DFT results

Task: estimate the r2SCAN+rVV10 result for monoclinic K2Cd(SeCN)4·2H2O (C2/c, monoclinic).
Answer: mean Bader basin volume (K) 21.0 Å³, mean Bader basin volume (Cd) 19.4 Å³, mean Bader basin volume (C) 11.8 Å³, mean Bader basin volume (O) 19.4 Å³, mean Bader basin volume (N) 22.7 Å³ and mean Bader basin volume (H) 2.2 Å³